Computed values

formula; symmetry; system; theory; remark; result
t-Hf0.5Zr0.5O2:Ga (P42/nmc) with 12.5% Ga on the cation sublattice and 3.12% charge-compensating V_O on the O sublattice; -; film constrained in plane to the (111) net of the polar phase, biaxially strained by +2%, own lowest-energy orientation, alloy modeled by one Hf14Zr14Ga4O62 SQS; r²SCAN+rVV10; the tetragonal cell is distorted, and is tetragonal only on average; "mean Ga charge state from Bader partitioning, positive for electron loss 1.98 e; mean Hf charge state from Bader partitioning, positive for electron loss 2.73 e; mean Zr charge state from Bader partitioning, positive for electron loss 2.69 e; mean O charge state from Bader partitioning, positive for electron loss -1.35 e"
amorphous Ga-Zn-O with Ga:Zn = 5:1; -; "Ga atom (bonded to 4 O; 2.34 Å from the defect) at interstitial H (charge +1; as a hydroxyl; nearest metals Ga at 2.3 Å, Ga at 2.4 Å, Zn at 2.4 Å, Ga at 2.7 Å and Ga at 2.8 Å)"; LAK on r²SCAN geometries; "such values missed their lab check; a learned potential made the glass"; ⁷¹Ga quadrupole coupling constant (C_Q) -13.5 MHz
amorphous In-Ga-O with In:Ga = 3:1; -; "O atom (bonded to 4 In; 3.79 Å from the defect) at an O vacancy holding one H (charge +1; as H on metal; the missing O was bonded to 3 In and 1 Ga; nearest metals In at 2.1 Å, In at 2.4 Å, In at 2.5 Å, Ga at 3.2 Å and Ga at 3.4 Å)"; LAK on r²SCAN geometries; "such values missed their lab check; a learned potential made the glass; includes a lasting rearrangement of the glass"; ¹⁷O quadrupole coupling constant (C_Q) -2.61 MHz
nickel monosilicide; Pnma, orthorhombic; structure type MnP, lattice parameters b < a < c, [001] tensile test under uniaxial stress conditions; DFT-r2SCAN; -; "d(Ni–Ni) (most elongated Ni–Ni bond, tensile strain ε = 12.5%) 2.921 Å; d(Ni–Ni) (most elongated Ni–Ni bond, tensile strain ε = 14%) 2.983 Å; d(Ni–Ni) (most elongated Ni–Ni bond, tensile strain ε = 15%) 3.039 Å; d(Ni–Ni) (most elongated Ni–Ni bond, tensile strain ε = 15.3%) 3.065 Å; d(Ni–Ni) (most elongated Ni–Ni bond, tensile strain ε = 15.6%) 3.078 Å; d(Ni–Ni) (most elongated Ni–Ni bond, tensile strain ε = 16.2%) 3.148 Å"
Cu2Al3; P-3m1, trigonal; Cu_Al–V_Al defect complex; DFT-r2SCAN; "this method missed its lab check on diffusion in compounds; its lowest form is Cu vacancy plus 2 × Cu on Al's site; a lower path may exist"; migration barrier along the c axis relative to the lowest metastable state on the path 0.89 eV
decomposition SiCl3CH3* → SiCl2CH3* + Cl* over MnP-structured RhSi (011), Si termination, axes b < a < c; -; -; harmonic transition-state theory on optB88-vdW//rev-vdW-DF2; the same calculation in rev-vdW-DF2 missed its lab check on barriers; "base-10 logarithm of the forward reaction rate constant in s⁻¹ at 200 °C 1.0; base-10 logarithm of the forward reaction rate constant in s⁻¹ at 300 °C 3.1; base-10 logarithm of the forward reaction rate constant in s⁻¹ at 400 °C 4.5; log10 of the reverse rate coefficient in s⁻¹ per surface site at 300 °C, for unit coverages of the reacting species -5.7; log10 of the reaction probability per gas-surface collision at 300 °C -8.2"
gaseous MnCl; -; name: manganese monochloride; ωB97X-D3(BJ); -; "vibrational zero-point energy 0.024 eV; harmonic frequency 380 1/cm"
the reaction CH3C(CH)N* → CH2C(CH)N* + H* on Si-terminated CoSi2(111); -; -; harmonic transition-state theory on optB88-vdW//rev-vdW-DF2; the same calculation in rev-vdW-DF2 missed its lab check on barriers; "base-10 logarithm of the forward reaction rate constant in s⁻¹ at 200 °C 0.9; base-10 logarithm of the forward reaction rate constant in s⁻¹ at 300 °C 2.9; base-10 logarithm of the forward reaction rate constant in s⁻¹ at 400 °C 4.3; log10 of the reverse rate coefficient in s⁻¹ per surface site at 300 °C, for unit coverages of the reacting species 6.9"
adsorbed Ta(HBr)NBr species on the N-terminated (10-11) facet of ε-phase TaN; -; -; rev-vdW-DF2; some starts fell apart, so it may be short-lived; intra-adsorbate Ta–N bond length 1.89 Å
rearranged form of fluorinated β-Ga2O3(010), with terminal F and bridging F, after replacing 2.9 O per nm² by 2 F each; -; in-plane supercell area: 1.37 nm2; RPBE//r²SCAN+rVV10; a rebuilt layer, which a real surface needn't reach; ΔV_vac relative to the unmodified surface, referenced to the bulk-like potential in the slab interior -0.05 eV
reaction Mo(acac)3(g) + 9 O2(g) → Mo(s) + 9 CO2(g) + 6 CO(g) + 21/2 H2(g); -; acac: acetylacetonate; optB88-vdW//rev-vdW-DF2; this method missed its lab check, putting depositions too far uphill; "E_elec(products) − E_elec(reactants) -25.14 eV; ΔG_rxn (200 °C, each gas at 1 bar) -37.11 eV; ΔG_rxn (300 °C, each gas at 1 bar) -39.14 eV; ΔG_rxn (400 °C, each gas at 1 bar) -41.19 eV"
iPrOH adsorbed on TiN(111), with a full layer of O in the places of the next N, and H on one O in three; -; undissociated, 1.08 molecules/nm²; rev-vdW-DF2; "not checked against measurements; an idealized termination"; binding energy to the surface (negative if bound) -0.77 eV
hydrogen-terminated silicon (111) with one Si-H bond per top-layer atom; -; etch step (*Si)SiH(OH)2 + HCl(g) → *SiH + SiHCl(OH)2(g) (HCl breaking the last Si-Si back bond), lateral cell size: 1.15 nm²; r²SCAN+rVV10; -; "change in zero-point energy from the adsorbed reactant to the transition state -0.04 eV; ZPE correction to E_TS (referenced to the separated reactants) 0.01 eV; ΔE_ZPE of adsorption into the pre-reaction state 0.05 eV; zero-point vibrational energy (ZPVE) correction to the reaction energy, with reactants and products at infinite separation 0.04 eV"
silicon carbide; P6_3mc, hexagonal; (0001) cleavage with H occupying interstitial sites on the fracture plane, 4H polytype, H coverage 24.4 nm⁻² (2 per primitive surface cell), charge-neutral cell, cleaved between atomic planes spaced 1.89 Å apart, one face Si-terminated and the other C-terminated; DFT-r2SCAN; the guests by themselves already part the crystal; "decohesion energy without relaxation at a separation of 0.25 Å beyond the equilibrium interplanar spacing 0.004 J m-2; decohesion energy without relaxation at a separation of 0.45 Å beyond the equilibrium interplanar spacing 0.009 J m-2; decohesion energy without relaxation at a separation of 0.52 Å beyond the equilibrium interplanar spacing 0.011 J m-2; decohesion energy without relaxation at a separation of 0.65 Å beyond the equilibrium interplanar spacing 0.014 J m-2; decohesion energy without relaxation at a separation of 0.9 Å beyond the equilibrium interplanar spacing 0.020 J m-2; decohesion energy without relaxation at a separation of 1.4 Å beyond the equilibrium interplanar spacing 0.030 J m-2"
gas-phase dissociative electron attachment e⁻ + Rh(C5Me5)(CO) → Rh(C5Me5)⁻ + CO; -; -; PBE0-D3(BJ)//ωB97X-D3(BJ); "not checked against measurements; a ground state's spin is unsure"; thermochemical threshold E_th(0 K) 1.61 eV
As2H4(g) + e⁻ → AsH2⁻(g) + AsH2(g); -; parent molecule: diarsane; PBE0-D3(BJ)//ωB97X-D3(BJ); not checked against measurements; thermochemical threshold E_th(0 K) 0.91 eV
isomerization of cyclic CCCHCHCH(ads) to CCHCHCHC(ads) over Al/Ir-terminated IrAl (110); -; -; r²SCAN+rVV10//rev-vdW-DF2; not checked against measurements; reaction energy with each species adsorbed separately -0.40 eV
a-SiO2 after densification; -; one CH4 molecule; rev-vdW-DF2 on r²SCAN+rVV10 geometries; "not checked against measurements; the glass is a bond-switching model"; "median permeation barrier over 5 cells (highest point on the lowest-barrier path through the glass, relative to the free gas) 2.75 eV; median E_a for diffusion (highest transition state on the easiest route through the glass vs. the most stable site, n = 5 cells) 2.68 eV"
pentatitanium trisilicide; P6_3/mcm, hexagonal; diffusion of interstitial Ta; DFT-r2SCAN; -; "μ(Ta) at the transition state 0.0 μB; saddle-point relaxation volume 19.0 Å³; minimum Ta-Ti distance at the transition state 2.34 Å; minimum Ta-Si distance at the transition state 2.90 Å"
niobium arsenide; I4_1md, tetragonal; freestanding 1.77-nm-thick (001)-oriented thin film, 12-atomic-layer slab, asymmetric termination, ordered F adsorption on the Nb-terminated top side at a coverage of 8.3 × 10¹⁴ atoms/cm²; PBEsol on rescaled r²SCAN geometries; -; density of states at the Fermi energy per conductor atom 0.368 states/(eV atom)
shorted capacitor of polar (Pca21) Hf0.5Zr0.5O2 (001) on W(110) and under Mo(110); -; 8 cation planes thick, ordered alloy, bcc W and bcc Mo strained to fit the film, abrupt single-domain model, polarization counted from cubic fluorite, polarized toward the top interface; r²SCAN+rVV10; not checked against measurements; "normal component of the zero-field polarization for the geometry of the film's central layers, measured from centrosymmetric cubic fluorite 54.4 μC cm⁻²; electric displacement field at the center of the film 54.1 μC cm⁻²; out-of-plane strain ε_33 at the film's midplane (reference: bulk at the same in-plane lattice) -0.1 %; mean out-of-plane polar shift between the cation and anion sublattices in the bulk 0.29 Å"
amorphous InGaZnO4 with 6.9 OH per nm²; -; "surface Ga atom (bonded to 4 O, and to Cl of the adsorbate; 2.0 Å below the adsorbate-free surface's top heavy atom) beside reacted SiCl4 (split into Cl3Si (on O) and Cl (on Ga)), coverage 0.86 per nm²"; HSE06 ΔSCF on r²SCAN+rVV10 geometries; "its lab check passed, but had no case like this; one small patch, and a learned potential made the glass; the surface is metastable, as it has a lower form; its calibration, in a metal, may not carry over; other products may be lower"; Ga 2p3/2 XPS binding energy referred to the vacuum level of the surface before adsorption and calibrated to a single measured peak 1122.11 eV
gaseous SbH2F; -; name: fluorodihydridoantimony; ωB97X-D3(BJ); -; "central atom–ligand distance d(Sb–H) 1.707 Å; distance between the antimony and fluorine atoms 1.922 Å; θ_F-Sb-H 94 °; H–Sb–H angle 91 °"
w-CoO(0001) with a bridging OH density of 5.7 × 10¹⁴ cm⁻² (Co native oxide model); -; "reaction [C4H9S]* + MoCl5 → Cl* + [C4H9S]MoCl4 at a full inhibitor layer of butanethiol (bound by BuSH + OH* → C4H9S* + H2O; 5.7 per nm²), less one molecule per cell,, 1.40 nm² periodic slab model"; rev-vdW-DF2//r²SCAN+rVV10; "not checked against measurements; from a constrained structure, not a true saddle; its electronic state is in doubt; the top may be a constrained point on the way into the layer; this method nearly closes the oxide's gap"; apparent barrier (transition state vs. separated reactants) 0.48 eV
layered hexagonal Al0.67Sc0.33N doped with 16.7 cat% La, held flat; -; epitaxially strained to the (0001) plane of the wurtzite phase at +3% biaxial strain, single Al24Sc16La8N48 SQS; r²SCAN+rVV10; -; "mean Al charge state from Bader partitioning, positive for electron loss 2.48 e; mean Sc charge state from Bader partitioning, positive for electron loss 1.87 e; mean La charge state from Bader partitioning, positive for electron loss 1.78 e; mean N charge state from Bader partitioning, positive for electron loss -2.16 e"
one Ti atom on a substrate-free 1H-MoSe2 single layer with an isolated Se vacancy in the upper atomic plane of Se; -; -; RPBE on r²SCAN+rVV10 geometries; "not checked against measurements; from below, a trap on the path costs more to leave"; "penetration barrier from above, relative to the landing site 3.69 eV; activation energy for passing through the sheet from below, starting from the landing site 0.84 eV"
scandium-doped Hf0.5Zr0.5O2, monoclinic P21/c polymorph, 18.8% cation-site substitution, 4.69% of O sites vacant as compensation; -; zero pressure, one Hf13Zr13Sc6O61 SQS; DFT-PBEsol; "not checked against measurements; the polar phase is strongly distorted; a more distorted form of the stress-free polar phase is lower"; relative energy with respect to the ferroelectric Pca2_1 phase -49.9 meV per formula unit
Si0.5Ge0.5(100), with OH on each dimer's Si and H on its Ge, on alternate sides of the row; -; reaction OH* + aniline → NHPh* + H2O, 1.22 nm² surface unit cell, gas-phase pressure of 10 Pa; transition-state theory on optB88-vdW//r²SCAN+rVV10; "r2SCAN+rVV10 missed its lab check on sticking probabilities; one random arrangement of the alloy; with estimated vibrations"; "common logarithm of the net per-site reaction rate in s⁻¹ at 150 °C, competition from other reactions ignored -9.8; common logarithm of the net per-site reaction rate in s⁻¹ at 250 °C, competition from other reactions ignored -8.2; common logarithm of the net per-site reaction rate in s⁻¹ at 350 °C, competition from other reactions ignored -7.1; common logarithm of the net per-site reaction rate in s⁻¹ at 450 °C, competition from other reactions ignored -6.3"
clean α-Al2O3(0001) surface; -; "band of the antisymmetric deformation of CH3 bonded to N (mixed with the antisymmetric deformation of CH3 bonded to Si; 4 modes per cell) at the reacting site after the step SiMe3(NMe2) → SiMe3* + NMe2*, slab model with a cell area of 1.4 nm²"; DFT-PBEsol; "not checked against measurements; the product may have lower forms; rough, from few k-points"; IR intensity per cell summed over both in-plane directions 31 km/mol
SiBr2Cl2(ads) → SiBrCl2(ads) + Br(ads) on Si-terminated Mo5Si3(110); -; -; r²SCAN+rVV10//rev-vdW-DF2; not checked against measurements; reaction energy with each species adsorbed separately -1.79 eV
β-silicon nitride; P6_3/m, hexagonal; Mn(Si) defect, total magnetization (μB): 4 for q = -1, 5 for q = -2; HISS + one-dimensional multiphonon theory with HSE06 coupling; "from an extrapolated curve; other routes probably dominate; such values missed their lab check badly, and real capture can be far faster"; σ_p (direct multiphonon, 300 K, q = -2) 3e-24 cm²
CH2CCHCH_ad → CH2CCHC_ad + H_ad on PtSi (011) (Si-terminated, axes b < a < c); -; -; harmonic transition-state theory on optB88-vdW//rev-vdW-DF2; the same calculation in rev-vdW-DF2 missed its lab check on barriers; "base-10 logarithm of the forward reaction rate constant in s⁻¹ at 200 °C -11.0; base-10 logarithm of the forward reaction rate constant in s⁻¹ at 300 °C -6.8; base-10 logarithm of the forward reaction rate constant in s⁻¹ at 400 °C -3.8; log10 of the reverse rate coefficient in s⁻¹ per surface site at 300 °C, for unit coverages of the reacting species 2.8"